1. monoclinic CdZnP₂O₇ (C2): r²SCAN energy gain upon hole self-trapping 0.64 eV, hole polaron level depth (ε_pol − E_VBM) 2.05 eV
2. rhombohedral KClF₆ (R3̄m): r²SCAN energy gain upon hole self-trapping 1.39 eV, hole polaron level depth (ε_pol − E_VBM) 3.19 eV
3. norbergite-type Al₃BO₆: r²SCAN energy gain upon hole self-trapping 0.87 eV, hole polaron level depth (ε_pol − E_VBM) 2.26 eV
4. rhombohedral yttrium oxyfluoride (R3̄m): r²SCAN+rVV10 energy gain upon hole self-trapping 0.94 eV, hole polaron level depth (ε_pol − E_VBM) 2.71 eV, self-trapped hole (STH) migration energy 0.15 eV
5. tetragonal BaLa₂O₂F₄ (I4/mmm): r²SCAN+rVV10 energy gain upon hole self-trapping 0.74 eV, hole polaron level depth (ε_pol − E_VBM) 2.13 eV, self-trapped hole (STH) migration energy 0.00 eV
6. tetragonal ordered Cs₀.₅Li₀.₅Cl (P4/nmm): r²SCAN energy gain upon hole self-trapping 1.33 eV, hole polaron level depth (ε_pol − E_VBM) 3.46 eV
7. trigonal Cs₂LiScCl₆ (P3̄m1): r²SCAN+rVV10 energy gain upon hole self-trapping 0.78 eV, hole polaron level depth (ε_pol − E_VBM) 2.56 eV
8. trigonal lithium hexafluorozirconate: r²SCAN energy gain upon hole self-trapping 2.09 eV, hole polaron level depth (ε_pol − E_VBM) 4.70 eV